Calculated properties

| formula | space group | method | result | lab value |
|---|---|---|---|---|
| Zr4TiZnSb2 | I4/mcm | r²SCAN | theoretical density 7.30 g cm⁻³; E_hull (compound itself excluded from the hull) -11 meV per atom; cohesive energy per atom 4.92 eV atom⁻¹; N(E_F) 0.63 per eV per atom | - |
| LuGaAs2 | P3m1 | r²SCAN+rVV10 | theoretical density 6.98 g cm⁻³; E_hull (compound itself excluded from the hull) 284 meV per atom; cohesive energy per atom 4.22 eV atom⁻¹ | - |
| RhIr(CN)4 | I4/m | r²SCAN+rVV10 | theoretical density 4.62 g cm⁻³; E_hull (compound itself excluded from the hull) 346 meV per atom; cohesive energy per atom 6.02 eV atom⁻¹; N(E_F) 0.31 per eV per atom | - |
| Cs3VTe4 | Pnma | GGA-PBEsol | theoretical density 4.64 g cm⁻³; E_hull (compound itself excluded from the hull) -19 meV per atom | - |
| LiAlCr2V2O8 | C2221 | r²SCAN+U | theoretical density 4.38 g cm⁻³; E_hull (compound itself excluded from the hull) 10 meV per atom | - |
| VO(AsO4) | Cc | r²SCAN+rVV10 | theoretical density 4.03 g cm⁻³; E_hull (compound itself excluded from the hull) -20 meV per atom; cohesive energy per atom 5.08 eV atom⁻¹ | - |
| CaAu4ZnIn | I-4m2 | MS2 | theoretical density 12.62 g cm⁻³; N(E_F) 0.36 per eV per atom | - |
| ScTlTeO₆ | P321 | r²SCAN | theoretical density 6.89 g cm⁻³; E_hull (compound itself excluded from the hull) -11 meV per atom; cohesive energy per atom 4.66 eV atom⁻¹ | - |
| In₃N₂ | P3m1 | GGA-PBEsol | theoretical density 6.95 g cm⁻³; E_hull (compound itself excluded from the hull) 57 meV per atom; N(E_F) 0.15 per eV per atom | - |
| Cu₂₁IrRh₆Mg₁₄ | P1̄ | r²SCAN | theoretical density 6.79 g cm⁻³; E_hull (compound itself excluded from the hull) 23 meV per atom; cohesive energy per atom 3.67 eV atom⁻¹; N(E_F) 0.45 per eV per atom | - |
| CaAl2ThO6 | R32 | r²SCAN | theoretical density 6.71 g cm⁻³; E_hull (compound itself excluded from the hull) 32 meV per atom; cohesive energy per atom 6.78 eV atom⁻¹ | - |
| In₄Rb | I4/mmm | r²SCAN | theoretical density 5.81 g cm⁻³; N(E_F) 0.314 per eV per atom | - |
| Na3V(SO4)3 | R3c | r²SCAN | theoretical density 2.91 g cm⁻³; E_hull (compound itself excluded from the hull) 11 meV per atom; cohesive energy per atom 4.58 eV atom⁻¹ | - |
| alpha-PbO2-type SnO2 | Pbcn | r²SCAN+rVV10 | theoretical density 7.08 g cm⁻³; E_hull (compound itself excluded from the hull) 14 meV per atom; cohesive energy per atom 4.99 eV atom⁻¹ | SnO2 (cassiterite, P42/mnm): density = 7 g/cm³ (synthetic); SnO2 (tetragonal, P42/mnm): cohesive energy = 4.77 eV per atom (atomization enthalpy at 298 K, thermochemical cycle) |
| Al₂PtNi | P4/mmm | r²SCAN | theoretical density 9.77 g cm⁻³; cohesive energy per atom 5.21 eV atom⁻¹; N(E_F) 0.357 per eV per atom | - |
| NbHf₂YC₂N₂ | R3̄m | r²SCAN | theoretical density 9.91 g cm⁻³; E_hull (compound itself excluded from the hull) -5 meV per atom; cohesive energy per atom 7.46 eV atom⁻¹; N(E_F) 0.20 per eV per atom | - |